Computed values

1. SiO<sub>2</sub>(101) (α-cristobalite, 4.9 single silanols/nm²), loss peak (mostly the scissor of OH2 bonded to Mg) in the infrared difference spectrum (after less before, reacting groups only, field normal to the surface, 20 cm-1 line width) of the step Mg-O-H* + HfCl4 → Mg-O-HfCl3* + HCl (earlier: MgCp2 binds at O-H and loses Cp as CpH, then H2O replaces the grafted group's Cp with OH, releasing CpH), in-plane cell area of 1.6 nm²: r2SCAN+rVV10 (remark: not checked against measurements; other bonds also changed, which the equation doesn't show; the product may have lower forms) loss of infrared intensity per cell, expressed as that of a single line of equal height 14 km/mol